First-principles data

| Compound | Symmetry | Case | Method | Remark | Formation energy per atom [eV per atom] |
|---|---|---|---|---|---|
| Fe<sub>2</sub>PtNi<sub>5</sub> | Cmmm, orthorhombic | - | SevenNet-l3i5 (machine-learned potential) | - | -0.12 |
| CuTa2O6 | P-1 | - | MACE-MPA-0 (machine-learned potential) | not the ground state | -2.44 |
| Sr<sub>2</sub>ZrSnO<sub>6</sub> | P2<sub>1</sub>/c, monoclinic | - | HSE06 | - | -2.86 |
| Ag3GaAl2 | Pmmn | - | LDA | doubtful: it includes the strain energy of another functional's geometry | -0.08 |
| Fe<sub>4</sub>Pt<sub>5</sub>Ni<sub>4</sub> | I4/m, tetragonal | - | r2SCAN | - | -0.21 |
| Ga<sub>2</sub>SnI<sub>6</sub> | R3, rhombohedral | 2D sheet, thickness 1 layer | PET-MAD-S 1.6 (machine-learned potential) | doubtful: it includes the strain energy of another functional's geometry | -0.70 |
| Cu<sub>5</sub>Pt<sub>3</sub>Ni<sub>6</sub> | Cm, monoclinic | - | PET-OMat-S (machine-learned potential) | - | -0.02 |
| BaCa<sub>2</sub>MgSn<sub>2</sub>O<sub>8</sub> | P-3, trigonal | - | r2SCAN | - | -2.51 |
| Pt3Pd2Zn4 | P-3m1 | - | OFR2 | doubtful: it includes the strain energy of another functional's geometry | -0.49 |
| ZnIn<sub>2</sub>Se<sub>4</sub> | P3m1, trigonal | 2D sheet, thickness 1 layer | r²SCAN+rVV10 | - | -0.61 |
| LaRuAsO | P4/nmm | - | LDA | doubtful: it includes the strain energy of another functional's geometry | -2.05 |
| ordered Mg<sub>0.2</sub>Zn<sub>0.8</sub>O | R3m, rhombohedral | - | PBEsol+D3(BJ) | doubtful: it includes the strain energy of another functional's geometry | -1.70 |
| CaHgO<sub>2</sub> | P6<sub>3</sub>/mmc, hexagonal | - | SOGGA | doubtful: it includes the strain energy of another functional's geometry | -1.75 |
| ordered Mo<sub>1.5</sub>W<sub>0.5</sub>Sb<sub>3</sub> | Cm, monoclinic | - | r2SCAN | - | 0.08 |
| Hf<sub>2</sub>NiAsP | P6<sub>3</sub>/mmc, hexagonal | - | LDA | doubtful: it includes the strain energy of another functional's geometry | -1.15 |
| Ni8Al | I4/mmm | - | LDA | doubtful: it includes the strain energy of another functional's geometry | -0.20 |
| BaSrZnAl | R3m, rhombohedral | - | r²SCAN+SOC | doubtful: it includes the strain energy of another functional's geometry | -0.21 |
| Rh<sub>8</sub>Sn | I4/mmm, tetragonal | - | AM05 | doubtful: it includes the strain energy of another functional's geometry | -0.06 |
| Cs2PbCd2Se4 | C2/m | - | HSE06 | - | -0.94 |
| Hf<sub>2</sub>N<sub>2</sub>Se | P6<sub>3</sub>/mmc, hexagonal | - | HSE06 | - | -1.79 |
| ThPt<sub>2</sub> | I4/mmm, tetragonal | - | HSE06 | doubtful: it includes the strain energy of another functional's geometry | -1.41 |
| VFe<sub>5</sub>C<sub>2</sub> | P2<sub>1</sub>, monoclinic | - | r²SCAN+rVV10 | doubtful | 0.02 |
| Ac4CoCl5 | Immm | - | vdW-DF2 | doubtful: it includes the strain energy of another functional's geometry | -1.87 |
| Zn<sub>2</sub>HgSe<sub>3</sub> | P1, triclinic | - | LDA | doubtful: it includes the strain energy of another functional's geometry | -0.37 |
| YbGa<sub>2</sub>Al<sub>2</sub> | I4/mmm, tetragonal | - | rVV10 | doubtful: it includes the strain energy of another functional's geometry | -0.34 |
| LaAg<sub>3</sub>Sb<sub>2</sub> | P-3m1, trigonal | - | PET-OMat-S (machine-learned potential) | - | -0.42 |
| UNiPt<sub>4</sub> | F-43m, cubic | - | rVV10 | - | -0.43 |
| Pb5S3Se2 | I4/mmm | - | PBEsol | - | -0.55 |
| ScPoBr | Pmmn | sheet, 1 layer | rVV10 | - | -1.29 |
| Zr5GaCd2 | I4/mcm | - | r2SCAN | - | -0.23 |
| Ca<sub>4</sub>GeTe<sub>5</sub> | I4, tetragonal | - | optB88-vdW | doubtful: it includes the strain energy of another functional's geometry | -1.47 |
| SrS<sub>3</sub> | Aea2, orthorhombic | - | HSE06 | doubtful: it includes the strain energy of another functional's geometry | -1.11 |